Calculated properties

DFT (r2SCAN) predicts that interstitial Zr in monoclinic ZrO2 (P21/c) (charge +4) has a Bader charge of one Zr atom 0.0 Å from the defect center of 2.44 e, an average Bader charge of 2 O atoms 2.0 Å from the defect center of -1.30 e, an average Bader charge of 2 O atoms 2.1 Å from the defect center of -1.33 e, a Bader charge of one O atom 2.2 Å from the defect center of -1.34 e, a Bader charge of one O atom 2.4 Å from the defect center of -1.37 e and a Bader charge of one O atom 2.5 Å from the defect center of -1.37 e.

DFT (r2SCAN) gives Au_{Hf} in HfZrO4 (Pc, #7) (defect with net charge +1 in the polar orthorhombic polymorph, (001) planes occupied alternately by hafnium and zirconium) a Bader charge of one Zr atom 3.5 Å from the defect center of 2.67 e, a Bader charge of one Hf atom 3.5 Å from the defect center of 2.65 e, a Bader charge of one Hf atom 3.6 Å from the defect center of 2.66 e, a Bader charge of one O atom 3.6 Å from the defect center of -1.31 e, a Bader charge of one Zr atom 3.7 Å from the defect center of 2.67 e and a Bader charge of one O atom 4.5 Å from the defect center of -1.30 e.